First-principles data

| formula | case | functional | remark | E_vac − E_VBM [eV] |
|---|---|---|---|---|
| InScSTe2 | two-dimensional crystal | HSEsol | doubtful | 5.34 |